Ba2In2O5 (Ima2) by NEVPT2 -> energy of the ⁴T2 crystal-field band of trivalent chromium 1.672 eV, energy of the ⁴T1(F) ligand-field band of trivalent chromium 2.68 eV